DFT results

Compound; Symmetry; expt.; Method; Result
BiAg5F8; I-4, #82; -; r2SCAN; formation energy -1.58 eV per atom
Y2Pt4SnGe3; P-4m2; -; r2SCAN; "electrons per atom (filled shells, Y 4d) 2.0; band centre from the Fermi level (filled shells, Y 4d) -2.73 eV; electrons per atom (filled shells, Pt 5d) 9.0; band centre from the Fermi level (filled shells, Pt 5d) -3.99 eV; electrons per atom (filled shells, Sn 5s) 1.3; band centre from the Fermi level (filled shells, Sn 5s) -8.17 eV"
LiPdPSe4; I4/mcm; -; r2SCAN; "nearest neighbours (P–Se) 2.22 Å; nearest neighbours (Pd–Se) 2.46 Å; nearest neighbours (Li–Se) 3.12 Å"
La3Mg2Al; P-3m1; -; r2SCAN; "permittivity at 633 nm (ε1) -2.7; permittivity at 633 nm (ε2) 23"
TiTl2F6; P-3m1, #164; -; r2SCAN+SOC; "valence spin splitting 0.00 meV; valence spin splitting coefficient α 0.00 eV Å; conduction spin splitting 0.00 meV; conduction spin splitting coefficient α 0.00 eV Å"
rhombohedral LN; R3c, #161; refractive index 2.3 (single crystal, in the basal plane, typical value), refractive index 2.2 (trigonal, single crystal, at 633 nm, along c); r2SCAN shifted to the HSE06 gap; "refractive index at 589 nm (across c) 2.26; refractive index at 589 nm (along c) 2.16"
MgAu2; C2/m; -; r2SCAN; "interband ε2 (0.5 eV) 71; interband ε2 (0.75 eV) 54; interband ε2 (1 eV) 27; interband ε2 (1.25 eV) 17; interband ε2 (1.5 eV) 14; interband ε2 (2 eV) 13"
Cr6AlSi; Pm-3; -; r2SCAN; largest spin moment within a sphere 1.82 μB
CsCl-type AgYb; -; -; r2SCAN; "interband ε2 (3 eV) 4.6; interband ε2 (5 eV) 3.6"
CeTl2I6; R-3, #148; -; r2SCAN+rVV10; "nearest neighbours (Ce–I) 3.02 Å; nearest neighbours (Tl–I) 3.47 Å"
Ir7Hf; Fm-3m, #225; -; r2SCAN; "nearest neighbours (Hf–Ir) 2.75 Å; nearest neighbours (Ir–Ir) 2.75 Å"
TlNa3At4; Cmmm, #65; -; HSE06; calculated band gap 3.15 eV
Os2DySi2; I4/mmm, #139; -; r2SCAN; resistivity times mean free path along worst axis 14.1 ×10⁻¹⁶ Ω m²
Sr2CuO2Cl2; I4/mmm; -; r2SCAN; magnetic moment 0.00 μB per atom
Ga3ZnSr2; Cm, #8; -; r2SCAN; "colour CIELAB (L*) 80; colour CIELAB (a*) -5; colour CIELAB (b*) 0.00; colour CIELAB (C*) 5"
Ag2GeO4; Fddd, #70; -; r2SCAN; formation energy -0.79 eV per atom